Computed values

compound; symmetry; case; method; result
HfTi; R-3m; -; TPSS; "density of states within about 0.2 eV of the Fermi level 1.590 states/eV per atom; mean Fermi velocity 3.787 10⁵ m/s"
PtCd2Zn; P4/mmm; uniaxial [001] strain of +2%, laterally clamped; PBE; "density of states within about 0.2 eV of the Fermi level 0.347 states/eV per atom; mean Fermi velocity 9.695 10⁵ m/s"
NiSb; P6_3/mmc; initial structure: wurtzite; PBEsol; "density of states within about 0.2 eV of the Fermi level 0.699 states/eV per atom; mean Fermi velocity 5.564 10⁵ m/s; energy relative to the P63/mmc structure 375.0 meV/atom"
SiGe; R-3m; lattice parameters set to SiSn values; r2SCAN; "density of states within about 0.2 eV of the Fermi level 0.017 states/eV per atom; shear modulus (Hill average) 41.33 GPa; Young's modulus (Hill average) 74.44 GPa; elastic constant C11 82.97 GPa; elastic constant C12 -3.59 GPa; elastic constant C13 -9.85 GPa"
Si3C2Ge; Imm2; -1.6% uniaxial strain parallel to [100]; PBEsol; "density of states within about 0.2 eV of the Fermi level 0.131 states/eV per atom; uniaxial stress, positive in tension -0.084 GPa"
NiAs-type TiAs; P63/mmc; +1.6% biaxial strain in the (0001) plane, other dimensions held; PBEsol; "density of states within about 0.2 eV of the Fermi level 0.811 states/eV per atom; mean Fermi velocity 2.955 10⁵ m/s; energy relative to the unstrained cell 5.436 meV/atom; mean in-plane stress, positive in tension 3.863 GPa"
CoPtNi2; P2/m; -; r2SCAN+rVV10; "density of states within about 0.2 eV of the Fermi level 0.786 states/eV per atom; mean Fermi velocity 3.373 10⁵ m/s; spin polarisation near the Fermi level -60.08 %; largest spin moment on one atom 2.023 μB"
Au3Ga3Sb2; Pmm2; -; PBE; density of states within about 0.2 eV of the Fermi level 0.391 states/eV per atom